| compound | symmetry | system | theory | remark | result |
|---|---|---|---|---|---|
| isolated slab with 2 metal-atom layers built from bulk ferroelectric Pca21 Hf0.5Zr0.5O2 in the (111) orientation | - | polar along c, Hf and Zr ordered in alternate layers, after adsorption of 4 H2O on each face of the 45 Å² cell | HSE06 on r2SCAN+rVV10 geometries | this method missed its lab check; some molecules are loosely bound and turn easily; sensitive to the arrangement of H; the k-mesh can miss a band edge | ionisation energy (from the bulk band edge, polarization's positive face) 6.43 eV; ionisation energy (from the bulk band edge, polarization's negative face) 6.81 eV |
| atomic F adsorbed on TiN(111), with a full layer of O in the places of the next N | - | coverage 1.08 per nm² | rev-vdW-DF2 | not checked against measurements; an idealized termination; a bond of the surface opens | adsorption energy (negative if bound) -5.13 eV; adsorption energy (against half a free F2 molecule) -3.95 eV |
| bare Si(100), with buckled dimers (p(2×2)) | - | surface Si atom (bonded to H and 3 Si; 0.3 Å below the adsorbate-free surface's top heavy atom) beside reacted HI (split into I (on Si) and H (on Si)), coverage 0.85 per nm² | HSE06 ΔSCF on r2SCAN+rVV10 geometries | its lab check passed, but had no case like this; other products may be lower | core-level Si 2p3/2 binding energy (from the vacuum level of the adsorbate-free surface, calibrated to one measured line) 104.66 eV; core-level Si 2p3/2 binding-energy shift (relative to the substrate's own line) 0.37 eV |
| Y2Zn17 | R-3m | r2SCAN structure | r2SCAN + SOC | - | mean Fermi velocity 7.86 ×10⁵ m/s |
| uncovered (111) face of iridium | - | C atom (in C2H6B; bonded to 3 H and B, and to Ir of the surface) of reacted BMe3 (split into C2H6B (on Ir) and CH3 (on Ir)), surface coverage 0.98 nm⁻² | RPBE ΔSCF on r2SCAN+rVV10 geometries | its lab check passed, but had no case like this; other products may be lower | core-level C 1s binding energy (from the Fermi level, calibrated to one measured line) 283.54 eV |
| isolated neutral As–Rb atom pair | - | zero of energy at infinitely separated atoms, lowest electronic state obtained | scalar-relativistic MP2 | not checked against measurements | interaction energy (1.5 Å apart) 21.82 eV; interaction energy (1.6 Å apart) 14.90 eV; interaction energy (1.8 Å apart) 7.110 eV; interaction energy (2 Å apart) 3.525 eV; interaction energy (2.2 Å apart) 1.846 eV; interaction energy (2.4 Å apart) 0.635 eV |
| TiF + NH3 dissociation channel of the isolated TiF(NH3) molecule | - | - | ωB97M-V//ωB97X-D3(BJ) | not checked against measurements; a ground state's spin is unsure | bond dissociation energy at 0 K 0.87 eV |
| HF adsorbed on bare β-Mo2N(001) | - | coverage 0.69 per nm², intact | r2SCAN+rVV10 | the surface is metastable, as it has a lower form | deformation energy of the surface 0.04 eV; deformation energy of the adsorbate 0.08 eV; interaction energy of the deformed adsorbate and surface -0.66 eV; nonlocal dispersion term of the adsorption energy -0.11 eV; zero-point energy change on adsorption 0.02 eV; highest harmonic wavenumber of the adsorbate 2930 cm-1 |
| CH3NC(CH3)NCH* → CH3NC(CH3)NC* + H* on Cu(111) | - | - | harmonic transition-state theory on rev-vdW-DF2 | this method missed its lab check on barriers | log10 of the forward rate constant in s⁻¹ (200 °C) 5.0; log10 of the forward rate constant in s⁻¹ (300 °C) 6.5; log10 of the forward rate constant in s⁻¹ (400 °C) 7.6; log10 of the backward rate constant in s⁻¹ (300 °C, per site at unit coverages) 6.7 |
| β-Si3N4(0001) (NH2: 6.0 nm⁻², NH: 6.0 nm⁻²) | - | band of the symmetric Mo-Cl stretch of Cl bonded to Mo (one mode per cell) at the reacting site after the step N-H* + MoCl5 → N-MoCl4* + HCl, cell area 1.5 nm² | DFT (PBEsol) | such values missed their lab check in r2SCAN+rVV10; the product may have lower forms; less sure, as it couples to atoms that were held | harmonic wavenumber 345 cm-1 |
| RhAl | Pm-3m | cleavage on the (100) plane, with a stepped cut in a cell of 4.21 × 4.21 Å | PBEsol on rescaled r2SCAN geometries | not checked against measurements; may be of another magnetic state | relaxed work of separation (both faces together, for the lowest structure found in r2SCAN) 5.05 J/m² |
| non-crystalline Ta2O5 with 4.7 surface OH groups per square nanometer | - | reaction O-H* + RuO4 → O-RuO3(OH)*, 1.27 nm² supercell | r2SCAN+rVV10 | not checked against measurements; one patch of a glass that a learned potential made; the slab has a lower form | reaction energy (from the separated reactants to the adsorbed products) 0.32 eV |
| the aqueous cleavage of the Si-O bond of SiF3-OSi(NH2)3 (a cluster model of silicon oxynitride) by acid hydrolysis with H3O⁺ | - | 3 further explicit waters, etchant at 1 mol/L, associative path | ωB97M-V/SMD//B3LYP-D4 | this method missed its lab check; in ωB97M-V/SMD it lies below a neighboring minimum, so is no barrier from that side | Gibbs energy of the second transition state relative to the separated reactants (H transfer, 25 °C) -13.7 kJ/mol |
| amorphous indium zinc oxide (2:1 In:Zn) with one O replaced by F | - | EF = CBM, chemical-potential references ½F2, ½O2 | HSE06 hybrid DFT | a learned potential made the glass; not checked against measurements; some sites trap no further electrons | standard deviation over sites of the formation energy (charge +1) 0.29 eV |
| unsupported 6-cation-layer ZrO2 (010) slab cleaved from the monoclinic P21/c phase | - | clean film held at +3% biaxial lattice strain | r2SCAN+rVV10 | not checked against measurements | mean cation Bader charge in cation layer 1 (counted from the surface, mean of both faces) 2.63 e; mean cation Bader charge in cation layer 2 (counted from the surface, mean of both faces) 2.67 e; mean cation Bader charge in cation layer 3 (counted from the surface, mean of both faces) 2.68 e |
| the reaction Al(N(CH3)2)2Cl* → Al(N(CH3)2)2* + Cl* on Al/Ni-terminated NiAl(110) | - | - | harmonic transition-state theory on rev-vdW-DF2 | this method missed its lab check on barriers; the saddle has no imaginary mode on a rigid slab | log10 of the forward rate constant in s⁻¹ (200 °C) 5.6; log10 of the forward rate constant in s⁻¹ (300 °C) 7.2; log10 of the forward rate constant in s⁻¹ (400 °C) 8.3; log10 of the backward rate constant in s⁻¹ (300 °C, per site at unit coverages) 12.5; log10 of the reaction probability per collision from the gas (300 °C) 0.0 |
| isolated slab with 7 metal-atom layers built from bulk ferroelectric Pca21 HfO2 in the (011) orientation | - | without surface passivation, polar axis along [001] | r2SCAN+rVV10 | not checked against measurements; it may have no barrier to the lower form; only metastable | vacuum level at the polarization's positive face minus that at its negative face -2.06 eV |
| reaction of [Co(NH3)5(H2O)]²⁺ with NH3 in water to give [Co(NH3)6]²⁺ and H2O | - | - | LC-ωPBE-D3(BJ)/SMD//B3LYP-D4 with no outer waters | the same calculation in ωB97M-V/SMD missed its lab check; the method's mean absolute error on like measurements is 8.8 log units | log10 of the binding constant at 25 °C 2.3 |
| amorphous MoO3 with 4.1 OH per nm² (a model of molybdenum's native oxide) | - | reaction O-H* + HfCp(OMe)3 → O-Hf(OMe)3* + CpH (HfCp(OMe)3 = (cyclopentadienyl)trimethoxohafnium), 1.46 nm² cell | rev-vdW-DF2//r2SCAN+rVV10 | r2SCAN+rVV10 missed its lab check on barriers; one patch of a glass that a learned potential made | transition-state energy (relative to the separated reactants) -0.79 eV |
| Al(C2H7N)H3 in the solid state (where C2H7N has the SMILES string CNC) | - | 4 formula units per primitive cell of the P21/c molecular crystal | rev-vdW-DF2 | this method missed its lab check on differences between like compounds; melting and decomposition are ignored; this method overstates metal-organics' vapor pressures, on average over tenfold; this functional's sublimation energies depend on the pseudopotentials | log10 of the vapor pressure in Pa (25 °C) -0.4; log10 of the vapor pressure in Pa (75 °C) 1.8; log10 of the vapor pressure in Pa (125 °C) 3.4; sublimation temperature at a vapor pressure of 1 Torr 358 K |
| bare Co(0001) | - | ordered monolayer of the phosphonic acid C12H27O3P (R-PO(OH)2 → RPO3* + H2, R = dodecyl), 3.17 molecules per nm², 1 per cell | rev-vdW-DF2 | this kind of calculation missed its lab check; such tilts were far too large | tilt of the tails from the surface normal 56 degrees |
| gaseous SeH(OiPr) | - | name: hydrido(isopropoxo)selenium | ωB97X-D3(BJ) | - | Hirshfeld charge on the Se atom 0.07 e; Hirshfeld charge on the lone H on the central Se 0.03 e; Hirshfeld charge on the isopropoxo ligand -0.11 e |
| the gas-phase protolysis WF6 + CH3CH(CH3)OH → W(CH3CH(CH3)O)F5 + HF | - | - | PBE0-D3(BJ)//ωB97X-D3(BJ) | the same calculation in ωB97M-V missed its lab check on transition metals' reaction enthalpies | reaction enthalpy at 298 K -28.5 kJ/mol |
| interstitial H in amorphous InGaZnO4 | - | mean over sites | HSE06 (relaxed in HSE06) | a learned potential made the glass; not checked against measurements; leaves out levels buried in the valence band, so may be too shallow; some of its traps are shallow in r2SCAN, and may ionise in a larger cell | filled Kohn-Sham defect level relative to the conduction band minimum (charge -1, as a hydroxyl beside two trapped electrons) -1.01 eV |